DFT results

| formula | space group | method | remark | result |
|---|---|---|---|---|
| Sc2Si | Pnma | r2SCAN | - | resistivity times mean free path along worst axis 67.1 ×10⁻¹⁶ Ω m²; spin polarisation of current 15 % |
| NiRhF4 | P-1 | HSE06 | - | sizes of the largest moments within atomic spheres (Ni) 1.73 μB; sizes of the largest moments within atomic spheres (Rh) 0.12 μB |
| Rh3LaGe2 | P6/mmm | r2SCAN | metallic, and in good metals electrons carry most of the heat | bulk over shear modulus 1.87; longitudinal sound speed 5.46 km/s; transverse sound speed 3.05 km/s; mean sound speed 3.40 km/s; Debye temperature 390 K; minimum lattice thermal conductivity 0.96 W/(m K) |
| MoAs2O7 | P21/c | r2SCAN+U+rVV10 shifted to the HSE06 gap | - | refractive index at 589 nm (at 33° from a) 1.99; refractive index at 589 nm (along b) 2.06; refractive index at 589 nm (at 50° from c) 2.06 |